[HSE] V_O with added N near the a-SiO2/a-InGaZnO4 interface, depth in a-SiO2 = 5.6 Å, relative to interface 1 (remark: one site in one model; this method missed its lab check): isotropic 14N hyperfine splitting constant of the atom bearing the most spin density, in the 0 charge state = 24.5 MHz
[HSE] vacancy on the Ga site near the interface of SiO2 on both polar surfaces of Al0.25Ga0.75N, site 5.8 Å inside Al0.25Ga0.75N from interface 1, where the metal face (0001) of Al0.25Ga0.75N meets SiO2, with 4 N nearest neighbours (remark: one site in one model; the defect moves or rebonds away from this site; this method missed its lab check): isotropic 14N hyperfine splitting constant of the atom bearing the most spin density, in the +2 charge state = 69.5 MHz
[HSE] a Ga vacancy near the interface of pseudomorphic Al0.5Ga0.5N on GaN(0001), 6.2 Å into the GaN from interface 1, the Ga face, (0001), of GaN against Al0.5Ga0.5N, at a site bonded to 4 N (remark: one site in one model; the defect moves or rebonds away from this site; this method missed its lab check): isotropic 14N hyperfine splitting constant of the atom bearing the most spin density, in the +2 charge state = 66.4 MHz
[HSE] V_O + N near the interface of o-Hf0.5Zr0.5O2(100) on amorphous Al2O3, depth in a-Al2O3 = 0.0 Å, relative to interface 1 (remark: one site in one model; this method missed its lab check): isotropic 14N hyperfine splitting constant of the atom bearing the most spin density, in the 0 charge state = 23.9 MHz
[HSE] O vacancy complexed with NH near the o-HfO2(100)/a-SiO2 heterointerface, 0.7 Å deep in the o-phase HfO2, relative to interface 1 (remark: one site in one model; the passivant doesn't stay bonded at the defect; its depth differs with its charge; this method missed its lab check): isotropic 14N hyperfine splitting constant of the atom bearing the most spin density, in the +5 charge state = 10.4 MHz
[HSE] Ga-site vacancy close to the HfO2/GaN(0001) interface, 6.1-Å depth in GaN relative to interface 1, (0001) (Ga-polar) GaN face adjoining HfO2, bonded to 4 N atoms (remark: one site in one model; the defect moves or rebonds away from this site; this method missed its lab check): isotropic 14N hyperfine splitting constant of the atom bearing the most spin density, in the +4 charge state = 33.8 MHz
[HSE] dangling bond on a Si atom bonded to three N, with F added, near the interface of Si3N4 on the polar orientations of Al0.25Ga0.75N, a-Si3N4/Al0.25Ga0.75N(000-1) N-face, interface 2, 1.0 Å into the a-Si3N4 (remark: one site in one model; this method missed its lab check): isotropic 14N hyperfine splitting constant of the atom bearing the most spin density, in the +1 charge state = 29.3 MHz
[HSE] V_O+NH defect near the interface of a-SiO2 on β-Ga2O3(-201), depth 1.0 Å in β-Ga2O3 (from interface 1) (remark: one site in one model; the passivant doesn't stay bonded at the defect; this method missed its lab check): isotropic 14N hyperfine splitting constant of the atom bearing the most spin density, in the +3 charge state = 29.2 MHz
[HSE] nitrogen substituting for oxygen near the interface of amorphous Al2O3 on amorphous In3GaZn2O8, 0.1 Å deep in the a-In3GaZn2O8 layer measured from interface 1, bonded to 1 Al, 1 Ga and 1 In (remark: one site in one model; its depth differs with its charge; this method missed its lab check): isotropic 14N hyperfine splitting constant of the atom bearing the most spin density, in the +2 charge state = 31.7 MHz
[HSE] O interstitial defect near the Al2O3–Al0.25Ga0.75N(0001) interface, 4.8 Å into the Al0.25Ga0.75N from interface 1, the Ga face, (0001), of Al0.25Ga0.75N against Al2O3, bonded to 2 Al + 2 Ga at charge +2, bonded to 3 Al at charge -2 (remark: one site in one model; the defect moves or rebonds away from this site; this method missed its lab check): isotropic 14N hyperfine splitting constant of the atom bearing the most spin density, in the +1 charge state = 25.8 MHz
[HSE] nitrogen substituting for oxygen near the interface of amorphous HfO2 on amorphous InGaZn4O7, site with 1 Ga and 3 Zn neighbors in amorphous InGaZn4O7, 2.9 Å away from interface 2 (remark: one site in one model; this method missed its lab check): isotropic 14N hyperfine splitting constant of the atom bearing the most spin density, in the 0 charge state = 26.6 MHz
[HSE] a Ga vacancy near the interface of Al2SiO5 on GaN(0001), 3.5 Å into the GaN from interface 1, the Ga face, (0001), of GaN against Al2SiO5, at a site bonded to 4 N (remark: one site in one model; this method missed its lab check): isotropic 14N hyperfine splitting constant of the atom bearing the most spin density, in the -2 charge state = 38.7 MHz